Calculated properties

r2SCAN+U run on orthorhombic GaTi3O6 (Pna2_1, #33) finished: net magnetic moment = 0.00 μB/atom
r2SCAN+rVV10 run on tetragonal CuGe2Sb2 (I4_1/amd, #141) finished: net magnetic moment = 0.00 μB/atom
r2SCAN+rVV10 run on cubic Zn4Sn5Sb6Te (F-43m, #216) finished: net magnetic moment = 0.00 μB/atom
r²SCAN run on monoclinic AgNbO4 (P2_1/c, #14) finished: net magnetic moment = 0.00 μB/atom
r2SCAN+rVV10 run on TiAgAu2P5 (P21/m) finished: net magnetic moment = 0.00 μB/atom
r²SCAN run on Ti3Mo (R-3m) finished: net magnetic moment = 0.57 μB/atom
r2SCAN+rVV10 run on Sr2Y2CP2 (P4/nmm) (remark: the magnetic order is undecided) finished: net magnetic moment = 0.05 μB/atom
r²SCAN run on KLaNiN2 (Pnma) finished: net magnetic moment = 0.00 μB/atom
r²SCAN run on hexagonal Mn2BN (P-6m2, #187) finished: net magnetic moment = 0.00 μB/atom
r2SCAN+U+rVV10 run on monoclinic MgCr(CO3)2 (P2/c, #13) finished: net magnetic moment = 0.00 μB/atom
r²SCAN run on Cs2KOsO6 (P-421m) (remark: the magnetic order is undecided) finished: net magnetic moment = 0.10 μB/atom
optB86b-vdW run on orthorhombic silicon monoselenide (SiSe) (Pnma, #62) finished: net magnetic moment = 0.00 μB/atom
r²SCAN run on tetragonal CuGa (P4/mmm, #123) finished: net magnetic moment = 0.00 μB/atom
r²SCAN run on monoclinic Y4Mn3Co3Al2 (C2/m, #12) finished: net magnetic moment = 0.07 μB/atom
r²SCAN run on Cu3ZnO4 (C222) finished: net magnetic moment = 0.00 μB/atom
r²SCAN run on Hf3GeC2 (R-3m) finished: net magnetic moment = 0.00 μB/atom
r2SCAN+U run on hexagonal Sr3MnAsF5 (P6_3mc, #186) finished: net magnetic moment = 0.00 μB/atom
r²SCAN run on hexagonal In2Al3N5 (P6_3mc, #186) finished: net magnetic moment = 0.00 μB/atom
r2SCAN+rVV10 run on tetragonal MnGeS3 (I-42d, #122) finished: net magnetic moment = 0.00 μB/atom
r2SCAN+U+rVV10 run on tetragonal TiNb2O6 (P4_2/mnm, #136) finished: net magnetic moment = 0.22 μB/atom
r²SCAN run on AcAgAlNbO6 (R3) finished: net magnetic moment = 0.00 μB/atom
r2SCAN+rVV10 run on monoclinic Hf2CO2 (C2/m, #12) finished: net magnetic moment = 0.00 μB/atom
r²SCAN run on trigonal Ti5Mn4 (P-3m1, #164) (remark: the magnetic order is undecided) finished: net magnetic moment = 0.37 μB/atom
r2SCAN+rVV10 run on monoclinic BiSbF (P2_1/m, #11) finished: net magnetic moment = 0.00 μB/atom
r²SCAN run on tetragonal ZrWO4 (P-42_1m, #113) finished: net magnetic moment = 0.00 μB/atom
r2SCAN+U run on orthorhombic Cu3ZnSi4O12 (Pmn2_1, #31) (remark: the magnetic order is undecided) finished: net magnetic moment = 0.05 μB/atom
r²SCAN run on monoclinic Ti3MoN5 (P2/m, #10) finished: net magnetic moment = 0.00 μB/atom
r²SCAN run on SrMg2O3 (P42/mnm) finished: net magnetic moment = 0.00 μB/atom
r2SCAN+rVV10 run on orthorhombic Pt3P4 (Pca2_1, #29) finished: net magnetic moment = 0.00 μB/atom
r²SCAN run on orthorhombic Cu6ZnSn (Pmm2, #25) finished: net magnetic moment = 0.00 μB/atom
r2SCAN+rVV10 run on monoclinic Co3Ag3Sb4 (P2_1/m, #11) finished: net magnetic moment = 0.00 μB/atom
r²SCAN run on trigonal Sr7Bi8Ru6O42 (P3, #143) finished: net magnetic moment = 0.00 μB/atom